Simulation summary

According to DFT-PBEsol, Sr4Ga2Ge2BiAs (Pm) has a mean Ga-site bond distance (CN = 3) of 2.532 Å.
According to DFT-r2SCAN, Al3GaN3Sb (Cm, No. 8) has a mean Ga-site bond distance (CN = 3) of 2.408 Å.